With HSE06, we obtain for triclinic Ni1 P7 Zn4 [P1] (two solute atoms near each other) (remark: doubtful: it includes the strain energy of another functional's geometry) an interaction energy of the pair (negative for attraction) of -1.824 eV. Calculations on monoclinic As5 In8 P2 Sn1 [P2] (long dopant–dopant distance) with r²SCAN+rVV10 (remark: doubtful: the reference from which the result counts may be unsound) yield an interaction energy of the pair (negative for attraction) of 0.076 eV. Calculations on monoclinic As1 Ge5 Pt9 [Pm] (two solute atoms near each other) with HSE06 (remark: doubtful: it includes the strain energy of another functional's geometry) yield an interaction energy of the pair (negative for attraction) of 0.027 eV. With MS-B86bl, we obtain for InGa7AsP7 [Pm] (middle pair) (remark: doubtful: it includes the strain energy of another functional's geometry) an interaction energy of the pair (negative for attraction) of 0.089 eV. Calculations on triclinic Bi2 Br1 O8 Si3 [P1] (intermediate pair) with PET-OMAD-S (machine-learned potential) yield an interaction energy of the pair (negative for attraction) of -1.451 eV. With MACE-MPA-0 (machine-learned potential), we obtain for AlSn5Ge8Te14 [P1] (close pair) (remark: doubtful: the cells may differ in a second way, such as a distortion that only some of them made, so their differences needn't come from the stated change) an interaction energy of the pair (negative for attraction) of -0.029 eV. Calculations on monoclinic Ga2 La3 Rh18 Si10 [C2] (long dopant–dopant distance) with SOGGA (remark: doubtful: it includes the strain energy of another functional's geometry) yield an interaction energy of the pair (negative for attraction) of 0.047 eV. With LDA, we obtain for orthorhombic Fe4 P10 Se2 Y1 [Imm2] (two solute atoms near each other) (remark: doubtful: it includes the strain energy of another functional's geometry) an interaction energy of the pair (negative for attraction) of 0.922 eV. Calculations on orthorhombic Al7 Fe8 Pt1 [Cmmm] (intermediate pair) with r²SCAN (remark: doubtful: it includes the strain energy of another functional's geometry) yield an interaction energy of the pair (negative for attraction) of -1.696 eV. Calculations on rhombohedral Al8 Nb1 [R3m] (long dopant–dopant distance) with LAK (remark: doubtful: it includes the strain energy of another functional's geometry) yield an interaction energy of the pair (negative for attraction) of 0.302 eV. With PET-OMAD-S (machine-learned potential), we obtain for PdPt11Te6 [P1] (far pair) (remark: doubtful: it relaxed to a cell whose proportions differ from the given one's by over 8%) an interaction energy of the pair (negative for attraction) of 0.108 eV. Calculations on CsK11Ga12H12 [C2/m] (close pair) with MACE-MPA-0 (machine-learned potential) yield an interaction energy of the pair (negative for attraction) of -0.011 eV. Calculations on triclinic Lu1 O12 Sr5 [P1] (intermediate pair) with HISS (remark: doubtful: it includes the strain energy of another functional's geometry) yield an interaction energy of the pair (negative for attraction) of -1.265 eV. Calculations on monoclinic C9 Ge1 Mo2 Si6 W2 [Pm] (two solute atoms near each other) with PET-OMAD-S (machine-learned potential) (remark: doubtful: the cell's symmetry or starting geometry may have kept it from a lower structure) yield an interaction energy of the pair (negative for attraction) of -0.782 eV. Calculations on monoclinic In5 Se6 Sn1 [Cm] (intermediate pair) with r²SCAN+SOC (remark: doubtful: it includes the strain energy of another functional's geometry) yield an interaction energy of the pair (negative for attraction) of -0.187 eV. With r²SCAN+SOC, we obtain for monoclinic Cd1 Ir7 V8 [C2/m] (long dopant–dopant distance) (remark: doubtful: it includes the strain energy of another functional's geometry) an interaction energy of the pair (negative for attraction) of 0.361 eV. Calculations on trigonal Al4 B7 Ga1 P12 [P3m1] (intermediate pair) with optB86b-vdW (remark: doubtful: it includes the strain energy of another functional's geometry) yield an interaction energy of the pair (negative for attraction) of -0.515 eV. With LDA, we obtain for tetragonal Bi1 Mg7 Te8 [P-4m2] (long dopant–dopant distance) (remark: doubtful: it includes the strain energy of another functional's geometry) an interaction energy of the pair (negative for attraction) of -0.290 eV. With optPBE-vdW, we obtain for triclinic C35 Si33 Zn2 [P1] (intermediate pair) (remark: doubtful: it includes the strain energy of another functional's geometry) an interaction energy of the pair (negative for attraction) of -0.202 eV. With HISS, we obtain for CoRh7Al8 [Cmmm] (middle pair) (remark: doubtful: it includes the strain energy of another functional's geometry) an interaction energy of the pair (negative for attraction) of -0.021 eV. With HSE06, we obtain for orthorhombic Al7 Ge1 Ti8 [Fmmm] (intermediate pair) (remark: doubtful: it includes the strain energy of another functional's geometry) an interaction energy of the pair (negative for attraction) of 0.036 eV. With HSE12s, we obtain for Sr6Y3CdAg5 [C2/m] (far pair) (remark: doubtful: it includes the strain energy of another functional's geometry) an interaction energy of the pair (negative for attraction) of -0.007 eV. With r²SCAN, we obtain for Ta4CrCo7 [C2] (middle pair) (remark: doubtful: it includes the strain energy of another functional's geometry) an interaction energy of the pair (negative for attraction) of 0.130 eV. Calculations on triclinic Fe3 H2 Na3 O22 Se6 [P1] (two solute atoms near each other) with HSE06 (remark: doubtful: it includes the strain energy of another functional's geometry) yield an interaction energy of the pair (negative for attraction) of -0.184 eV. With PET-OMAD-S (machine-learned potential), we obtain for Hf2Ta5NbC6 [Cm] (close pair) an interaction energy of the pair (negative for attraction) of 0.034 eV. With HSE06, we obtain for Mg7AlPt4 [Imma] (far pair) (remark: doubtful: it includes the strain energy of another functional's geometry) an interaction energy of the pair (negative for attraction) of 0.075 eV. Calculations on PdW15 [R-3m] (far pair) with PBEsol (remark: doubtful) yield an interaction energy of the pair (negative for attraction) of -0.079 eV. Calculations on monoclinic Ag1 Au5 Ga6 Zn3 [C2/m] (long dopant–dopant distance) with GAM (remark: doubtful: it includes the strain energy of another functional's geometry) yield an interaction energy of the pair (negative for attraction) of -0.003 eV. With MACE-MPA-0+D3(BJ) (machine-learned potential), we obtain for triclinic As4 Hg1 In7 P4 [P1] (two solute atoms near each other) (remark: doubtful: the cell, or its vacuum, may be too small for this result) an interaction energy of the pair (negative for attraction) of 0.312 eV. Calculations on Cd7BiSe8 [Cm] (close pair) with PBEsol (remark: doubtful: the cell, or its vacuum, may be too small for this result) yield an interaction energy of the pair (negative for attraction) of -0.516 eV. With PET-OMat-S (machine-learned potential), we obtain for Pt4In7Fe [Fd-3m] (far pair) an interaction energy of the pair (negative for attraction) of 0.413 eV. With PBEsol, we obtain for Ti2Cu2Al11Ga [P1] (close pair) (remark: doubtful: the cells may differ in a second way, such as a distortion that only some of them made, so their differences needn't come from the stated change) an interaction energy of the pair (negative for attraction) of -0.133 eV.